We ran DFT-PBE on FeCu3 (space group P4/mmm) and found that its net moment is 0.66 μB/atom.